{"compound": "HfZrO4", "space_group": "Pc, No. 7", "system": "Au on the Hf site (Au(Hf)), net spin 0 μB at charge -1 and 1 μB at charge -2", "method": "HISS", "remark": "the host also self-traps holes; such barriers missed their lab check, and real ones can be far lower", "classical capture barrier from the configuration-coordinate curves (hole capture at charge -2) [eV]": 0.96, "Marcus capture barrier (hole capture at charge -2) [eV]": 0.70}